Simulation summary

PBEsol ΔSCF on r2SCAN+rVV10 geometries gives a surface Ir atom (bonded to 9 Ir, and to Cl of the adsorbate; 0.1 Å above the adsorbate-free surface's top heavy atom) beside intact adsorbed SiMe2Cl2 on pristine iridium (111) substrate (adsorbed at an areal density of 0.98/nm²) (remark: its lab check passed, but had no case like this; at best metastable, as a reacted form is lower) an EB(Ir 4f7/2) (EF = 0, calibrated to one experimental line) of 60.50 eV and an Ir 4f7/2 relative binding energy (substrate line set to zero) of -0.30 eV.